Cu (Fm-3m), Pb substituting for Cu, 1 in 27 | DFT-PBEsol (remark: doubtful) | substitution energy E_sub 1.39 eV
Hf2Ti3CN4 (R3m), neutral N interstitial, 40-atom cell | DFT-PBEsol | maximum host-atom displacement Δr_max 0.473 Å
Sn4Se5S3 (Cm), sheet, 1 layer | r²SCAN+D3(BJ) (remark: doubtful) | electron effective mass 0.33 m_e
rhombohedral KLaO2 (R-3m), Ba_La defect, 1 in 7 | BLYP | net spin magnetisation per cell 1 Bohr magnetons | maximum spin magnetic moment on a single atom 0.127 Bohr magnetons